{"formula": "Ti2MnCu", "sg": "P4/mmm, no. 123", "xc": "r2SCAN", "imaginary part of the interband dielectric function at 0.5 eV": 44, "imaginary part of the interband dielectric function at 0.75 eV": 24, "imaginary part of the interband dielectric function at 1 eV": 30, "imaginary part of the interband dielectric function at 1.25 eV": 25, "imaginary part of the interband dielectric function at 1.5 eV": 23, "imaginary part of the interband dielectric function at 2 eV": 13}
{"formula": "Mg8Pd2Au", "sg": "Immm, no. 71", "xc": "r2SCAN", "imaginary part of the interband dielectric function at 3 eV": 7.8, "imaginary part of the interband dielectric function at 5 eV": 2.5}
{"formula": "Y2ScZnC", "sg": "P4/mmm", "xc": "r2SCAN", "imaginary part of the interband dielectric function at 0.5 eV": 23, "imaginary part of the interband dielectric function at 0.75 eV": 19, "imaginary part of the interband dielectric function at 1 eV": 18, "imaginary part of the interband dielectric function at 1.25 eV": 16, "imaginary part of the interband dielectric function at 1.5 eV": 17, "imaginary part of the interband dielectric function at 2 eV": 10}
{"formula": "LaMgNiGe2", "sg": "P4/nmm, no. 129", "xc": "r2SCAN", "imaginary part of the interband dielectric function at 0.5 eV": 32, "imaginary part of the interband dielectric function at 0.75 eV": 24, "imaginary part of the interband dielectric function at 1 eV": 21, "imaginary part of the interband dielectric function at 1.25 eV": 20, "imaginary part of the interband dielectric function at 1.5 eV": 20, "imaginary part of the interband dielectric function at 2 eV": 20}